DFT results

* bixbyite indium oxide, In-site Tc, charge +2, spin 1, on the In site with 6 O at a mean 2.19 Å, about C2 symmetry, nucleus: Tc with 6 O at 1.90 to 2.13 Å, part of the defect and with the most spin: HSE (remark: transition-metal guests' couplings missed their lab check; the orbital term is left out, and may be large) principal ⁹⁹Tc hyperfine value (smallest in size) -230 MHz, principal ⁹⁹Tc hyperfine value (middle in size) -339 MHz, principal ⁹⁹Tc hyperfine value (largest in size) -387 MHz, core-polarization part of the isotropic ⁹⁹Tc hyperfine coupling -80.7 MHz